compound, symmetry, system, functional, remark, 200 K lattice thermal conductivity [W/(m K)], 400 K lattice thermal conductivity [W/(m K)], 600 K lattice thermal conductivity [W/(m K)]
cubic boron monophosphide, -, "interstitial Si, uncharged defects, concentration 1×10^20 cm^-3", PBEsol (partly with r2SCAN force constants) + T-matrix and Boltzmann transport, "the same calculation in r2SCAN missed its lab check; from a small supercell, whose images affect the defect strongly", 288, 129, 90.3
wurtzite beryllium monoxide, P63mc, "V_Be, defects of charge -2 at 1×10²⁰ cm⁻³, no scattering by free electrons or holes, mean over crystal directions", r2SCAN + T-matrix and Boltzmann transport, this method missed its lab check on dopants that give free carriers; the defect's scattering is probably a little low; a lower structure may have been missed; this charge state may not be the stable one, 278, 138, 96.0
gallium monoarsenide, -, "Al-for-Ga substitution, uncharged defects, concentration 1×10^20 cm^-3", r2SCAN + T-matrix and Boltzmann transport, this method missed its lab check, 56.2, 27.1, 17.5
aluminium antimonide, -, "In-for-Al substitution, uncharged defects, concentration 1×10^20 cm^-3", HSE06 (partly with r2SCAN force constants) + T-matrix and Boltzmann transport, the same calculation in r2SCAN missed its lab check, 46.9, 26.7, 18.4
aluminium nitride, -, "interstitial Ni, orientation-averaged, defect charge +2, spin moment 2 μ_B, concentration 1·10²⁰ cm⁻³, neglecting scattering by free electrons and holes", PBEsol (partly with r2SCAN force constants) + T-matrix and Boltzmann transport, the same calculation in r2SCAN missed its lab check on dopants that give free carriers; the defect's scattering is probably a little low; leaves out scattering by the defect's spin or reorientation, 200, 108, 77.0
germanium, -, "substitutional Ti dopant, uncharged defects, concentration 1×10^20 cm^-3", PBEsol (partly with r2SCAN force constants) + T-matrix and Boltzmann transport, "the same calculation in r2SCAN missed its lab check; from a small supercell, whose images affect the defect strongly; the host's gap nearly or wholly closes in this functional", 34.6, 20.2, 14.3
4H-carborundum, -, "Na-for-C substitution, polytype 4H, h site, charge q = +3, relaxed off-site into a configuration resembling Na_i–V_C, free-carrier scattering omitted, defect density 1e20/cm³, directional average", HSE06 (partly with r2SCAN force constants) + T-matrix and Boltzmann transport, "the same calculation in r2SCAN missed its lab check on dopants that give free carriers; the defect's scattering is probably a little low; from a small supercell, whose images affect the defect strongly", 189, 106, 79.5
gallium mononitride, -, "Mn-for-Ga substitution, orientation-averaged, defect charge -1, spin moment 5 μ_B, concentration 1·10²⁰ cm⁻³, neglecting scattering by free electrons and holes", PBEsol (partly with r2SCAN force constants) + T-matrix and Boltzmann transport, the same calculation in r2SCAN missed its lab check on dopants that give free carriers; the defect's scattering is probably a little low; leaves out scattering by the defect's spin or reorientation, 243, 118, 78.6
argutite (germanium(IV) oxide), -, "Al-for-Ge substitution, defects of charge -1 at 1×10²⁰ cm⁻³, no scattering by free electrons or holes, mean over crystal directions", PBEsol (partly with r2SCAN force constants) + T-matrix and Boltzmann transport, the same calculation in r2SCAN missed its lab check on dopants that give free carriers; the defect's scattering is probably a little low, 70.1, 29.6, 18.8
carbon, Fd-3m, "substitutional In dopant, defects of charge -1 at 1 × 10²⁰ cm⁻³, no scattering by free electrons or holes", r2SCAN + T-matrix and Boltzmann transport, this method missed its lab check on dopants that give free carriers, 631, 433, 393
zinc monoxide, -, "V_Zn, defects of charge -2 at 1×10²⁰ cm⁻³, no scattering by free electrons or holes, mean over crystal directions", r2SCAN + T-matrix and Boltzmann transport, "this method missed its lab check on dopants that give free carriers; the defect's scattering is probably a little low; a lower structure may have been missed; this charge state may not be the stable one; rough, as an atom is too loosely held to be harmonic", 30.2, 18.1, 12.9
ZnInGaO4, R3m, "interstitial H, ordered model, charge +1, no free-carrier scattering, 1e20 defects/cm³, averaged over directions", PBEsol (partly with r2SCAN force constants) + T-matrix and Boltzmann transport, "the same calculation in r2SCAN missed its lab check on dopants that give free carriers; the defect's scattering is probably a little low; the real, disordered material conducts heat much less well; rough, as an atom is too loosely held to be harmonic", 25.8, 12.5, 8.36